Calculated properties

pristine W(110), reaction Mo(CO)6 → Mo(CO)5* + CO* at a full inhibitor layer of butanal (bound by butanal → C4H7O* + ½ H2; 4.0 per nm²), less one molecule per cell,, 1.48 nm² surface unit cell
functional: rev-vdW-DF2//r²SCAN+rVV10
remark: not checked against measurements
ΔE, separated reactants → adsorbed products: -2.70 eV

slab model of the tetragonal ZrO2 (101) surface (P42/nmc, free-standing, 5 cation layers), 3.6 × 3.6 × 5.2 Å cell setting, -3% equibiaxial strain, adsorbate-free
functional: r²SCAN+rVV10
remark: not checked against measurements; the k-mesh can miss a band edge
ionisation energy (mean of both faces): 7.46 eV
depth of the conduction band minimum below the vacuum level, averaged over both faces: 3.09 eV
calculated band-gap energy (counting any surface states): 4.3 eV

pristine Mo(110), reaction Mo(NMe2)4 → C8H23MoN4* + H* (by C-H scission; Mo(NMe2)4 = tetrakis(dimethylamido)molybdenum) at a full inhibitor layer of butanethiol (bound by BuSH → C4H9S* + ½ H2; 5.9 per nm²), 1.54 nm² surface unit cell, gas-phase pressure of 10 Pa
functional: transition-state theory on rev-vdW-DF2//r²SCAN+rVV10
remark: not checked against measurements; a structure isn't fully relaxed; from a constrained structure, not a true saddle; its electronic state is in doubt; the final products' energy is unknown; the inhibitors move aside, over an unknown barrier; with estimated vibrations
lg(r_net / s⁻¹) per site, competing pathways excluded, T = 150 °C: -84.9
lg(r_net / s⁻¹) per site, competing pathways excluded, T = 250 °C: -69.7
lg(r_net / s⁻¹) per site, competing pathways excluded, T = 350 °C: -59.4

perovskite SrTiO3, (111) film at +0.5% biaxial strain, space group Cc, pseudocubic axes a ≤ b ≤ c, single domain at 0 K and fixed strain
functional: PBEsol
remark: the same calculation in r2SCAN+rVV10 missed its lab check; functionals disagree on how polar it is; seems to include a switch that may be irreversible; the cell is polar, so this may be a frozen ferroelectric's response; its symmetry isn't settled; r2SCAN+rVV10 missed a lab check of how strain shifts anatase's soft mode; omits the quantum motion that keeps real SrTiO3 non-polar
out-of-plane induced polarization at 1 MV/cm (softer sense): 37.63 μC cm⁻²
ESD (1 MV/cm, field normal to film, softer sense): 4.03 J/cm³

FE-phase ZrO2 (Pca21) with [Y] = 12.5% of cation sites, compensating [V_O] = 3.12% of O sites and the dopants filling consecutive cation c-planes one by one, no applied stress, Zr28Y4O62 model cell, single-domain crystal, axis convention: 1 the longest axis, 3 parallel to P on the fluorite-referenced branch
functional: PBEsol
remark: not checked against measurements; the polar phase is strongly distorted; functionals disagree widely
piezoelectric charge constant d33: 2.4 pm/V
d33,f (clamped film, along c): 2.16 pm/V

amorphous In-Ga-Zn oxide (In:Ga:Zn = 5:1:3), O atom (bonded to 2 In and 1 Zn; to 2 In, 1 Ga and 1 Zn without the defect; 1.75 Å from the defect) at an O vacancy (charge 0; the missing O was bonded to 3 In and 1 Zn; nearest metals In at 1.7 Å, In at 1.9 Å, Zn at 2.2 Å, In at 2.7 Å and In at 3.5 Å)
functional: LAK on r²SCAN geometries
remark: such values missed their lab check; a learned potential made the glass
¹⁷O quadrupolar coupling constant C_Q: 2.83 MHz

extra Rh atom in hydrogenated amorphous silicon carbide (SiC:H) with 42% H, q = +1, E_F = E_g/2 above the VBM, average of the lowest-energy sites of all cells
functional: HSE06 on r²SCAN geometries
remark: not checked against measurements; the glass is a bond-switching model
formation energy with μ_Rh set to the energy of an isolated Rh atom: -3.38 eV

V_O defect in amorphous In2O3, model 2 (180 atoms/cell)
functional: HISS
remark: a learned potential made the glass; not checked against measurements; corrected for the glass's own relaxation
long-range migration enthalpy E_m from the ground-state site, q = +2: 1.03 eV

fluorinated monoclinic HfO2(-111), with 18.3 F per nm², reaction Hf(OCH3)2* + 2 F* → Hf vacancy + HfF2(OCH3)2(g) at a top Hf atom (originally bonded to already come out onto the surface, 6.3 Å from its site, and has 6 F), in a rebuilt form of the surface, 1.31 nm² cell
functional: r²SCAN+rVV10
remark: not checked against measurements; includes a rearrangement of the surface; the surface has many rebuilt forms, and lower ones may exist; the surface is metastable, as it has a lower form
desorption energy (E_des) of the etch product: 3.48 eV

SiMe3(NMe2) adsorbed on Si0.5Ge0.5(100)-(2×1), with one Cl on each dimer atom, molecularly adsorbed at 0.82 per nm²
functional: HSE06-D3//r²SCAN+rVV10
remark: not checked against measurements; one random arrangement of the alloy
ΔE_ads (negative means binding): -0.51 eV

HfSiO4 in the amorphous state, one Ar atom, TS geometry, bottleneck site of one supercell, within a ring formed by 4 Hf, 2 Si and 6 O atoms, centred 2.01 Å from the closest atom of the undistorted network, shortest contact Ar···O = 2.61 Å
functional: r²SCAN+rVV10
remark: a learned potential made the glass; the top is approximate, as no saddle converged
Bader topological charge of Ar: -0.02 e
maximum atomic displacement of the glass: 0.61 Å
ΔE_strain of the amorphous host: 0.69 eV

AlN in the amorphous state, reaction Al-N + NH3 → Al-NH2 + H-N of one molecule with one Al-N bond, at one 2.06 Å bond picked for a low transition state, with the attacked Al bonded to 5 N, and the leaving N to 4 Al at angles of 99°, 116° and 137° to the bond, with the molecule beside it, before it reacts
functional: r²SCAN+rVV10
remark: a learned potential made the glass; other bonds change too
separation between the Al under attack and the departing N: 2.15 Å
distance between the attacked Al and the N of the molecule: 2.70 Å
internuclear distance r from the transferred H to the N of the attacking molecule: 1.07 Å
leaving N–transferred H separation: 1.60 Å